ZrTa2NbN4 (No. 99); r²SCAN; ΔHf -1.27 eV atom⁻¹
CrSnO4 (No. 119); HSE06 (remark: doubtful: it includes the strain energy of another functional's geometry); ΔHf -1.65 eV atom⁻¹
HfSn2S4Se2 (No. 12), two-dimensional structure, 1-layer slab; HSE06+D3(BJ) (remark: doubtful: it includes the strain energy of another functional's geometry); ΔHf -0.78 eV atom⁻¹
Y2ScAlN4 (No. 82); TM (remark: doubtful: it includes the strain energy of another functional's geometry); ΔHf -1.40 eV atom⁻¹